{"formula": "Sc₃S₄", "sg": "I4/mmm, no. 139", "xc": "PBEsol", "minimum optical phonon frequency ω_min at the Γ point (imaginary modes negative) [1/cm]": 142.6, "phonon-limited in-plane resistivity ρab at 300 K [μΩ-cm]": 21.34, "ρc (phonon-limited, 300 K) [μΩ-cm]": 25.54, "electron-phonon coupling strength λ": 0.249, "electronic mean free path at T = 300 K [nm]": 10.08}
{"formula": "CoNiAl₂", "sg": "P4/mmm, no. 123", "xc": "PET-OMat-S (machine-learned potential)", "minimum optical phonon frequency ω_min at the Γ point (imaginary modes negative) [1/cm]": 179.2}
{"formula": "Ga3AlSb4", "sg": "P-43m", "case": "at 4 GPa", "xc": "PBEsol", "minimum optical phonon frequency ω_min at the Γ point (imaginary modes negative) [1/cm]": 36.54, "κl,avg (300 K) [W/mK]": 24.15, "mean phonon thermal conductivity κph at 300 K, excluding phonon-isotope scattering [W/mK]": 24.72}
{"formula": "AgIn3Sb2Te2", "sg": "P-4m2", "case": "+1% biaxial strain in the (001) plane", "xc": "PBEsol", "minimum optical phonon frequency ω_min at the Γ point (imaginary modes negative) [1/cm]": 28.89}